First-principles data

[r²SCAN] TiNi2Cu (Pmmn), with the a axis shorter than b (remark: not checked against measurements): Cu s-orbital share of the PDOS at EF = 3 %, PDOS_Cu-p(EF)/ΣPDOS(EF) = 3 %, Cu d contribution to the projected density of states at the Fermi level = 7 %
[r²SCAN] trigonal CuNiSb2 (P-3m1) (remark: not checked against measurements): Ni s-orbital share of the PDOS at EF = 1 %, PDOS_Ni-p(EF)/ΣPDOS(EF) = 2 %, Ni d contribution to the projected density of states at the Fermi level = 24 %, Cu s-orbital share of the PDOS at EF = 4 %, PDOS_Cu-p(EF)/ΣPDOS(EF) = 2 %, Cu d contribution to the projected density of states at the Fermi level = 9 %
[r²SCAN] cubic Al2LiRh (Fm-3m) (remark: not checked against measurements): Li s-orbital share of the PDOS at EF = 1 %, PDOS_Li-p(EF)/ΣPDOS(EF) = 2 %, Rh s-orbital share of the PDOS at EF = 2 %, PDOS_Rh-p(EF)/ΣPDOS(EF) = 3 %, Rh d contribution to the projected density of states at the Fermi level = 32 %, Al s-orbital share of the PDOS at EF = 4 %
[r²SCAN] hexagonal Ag5Sr (P6/mmm) (remark: not checked against measurements): Sr s-orbital share of the PDOS at EF = 8 %, PDOS_Sr-p(EF)/ΣPDOS(EF) = 2 %, Sr d contribution to the projected density of states at the Fermi level = 8 %, Ag s-orbital share of the PDOS at EF = 46 %, PDOS_Ag-p(EF)/ΣPDOS(EF) = 23 %, Ag d contribution to the projected density of states at the Fermi level = 12 %
[r²SCAN] Heusler GaNi2Sc (remark: not checked against measurements): Sc s-orbital share of the PDOS at EF = 1 %, Sc d contribution to the projected density of states at the Fermi level = 20 %, Ni s-orbital share of the PDOS at EF = 4 %, PDOS_Ni-p(EF)/ΣPDOS(EF) = 3 %, Ni d contribution to the projected density of states at the Fermi level = 52 %, Ga s-orbital share of the PDOS at EF = 2 %
[r²SCAN] S phase (Al2CuMg) (remark: not checked against measurements): Mg s-orbital share of the PDOS at EF = 11 %, PDOS_Mg-p(EF)/ΣPDOS(EF) = 4 %, Al s-orbital share of the PDOS at EF = 10 %, PDOS_Al-p(EF)/ΣPDOS(EF) = 58 %, Al d contribution to the projected density of states at the Fermi level = 1 %, Cu s-orbital share of the PDOS at EF = 3 %
[r²SCAN] orthorhombic Al2Ti (Cmmm), axes labelled so that a is shorter than b (remark: not checked against measurements): Ti s-orbital share of the PDOS at EF = 2 %, PDOS_Ti-p(EF)/ΣPDOS(EF) = 1 %, Ti d contribution to the projected density of states at the Fermi level = 73 %, Al s-orbital share of the PDOS at EF = 3 %, PDOS_Al-p(EF)/ΣPDOS(EF) = 19 %, Al d contribution to the projected density of states at the Fermi level = 2 %
[r²SCAN] anti-rutile dititanium nitride (remark: not checked against measurements): Ti s-orbital share of the PDOS at EF = 4 %, PDOS_Ti-p(EF)/ΣPDOS(EF) = 1 %, Ti d contribution to the projected density of states at the Fermi level = 91 %, PDOS_N-p(EF)/ΣPDOS(EF) = 4 %